Si with 1×10¹⁵ cm⁻³ Al at +0.33% strain was studied in effective-mass theory with HSE06 parameters and dopant level (remark: the next with an even envelope), where its splitting to the next level equals 24.1 meV.

Within VASP (r2SCAN), GaP containing 1×10¹⁵ magnesium atoms per cm³ and subjected to +0.39% strain (remark: the next with an even envelope) is found to have a splitting to the next level of 22.4 meV.